Calculated properties

r2SCAN predicts that monoclinic Ga4Te5Se in Cm (remark: doubtful: it includes the strain energy of another functional's geometry) has an alloy formation enthalpy from the C2/m parent compounds Ga2Se3 and Ga2Te3 of 14.99 meV atom⁻¹.